Calculated properties

At the ωB97M-V/SMD//B3LYP-D4 level, the second transition state in the aqueous cleavage of the Si-Si bond of SiF3-SiH2PH2 (a cluster model of phosphorus-doped silicon) by water (3 further explicit waters, in pure water, associative path; at this point: Si-Si breaks and H transfer) shows a Si-Si Wiberg bond order (bond to the leaving group) of 0.17, a partial charge on the central Si from IAO population analysis of 2.06 e and an IAO charge on the leaving Si of -0.18 e.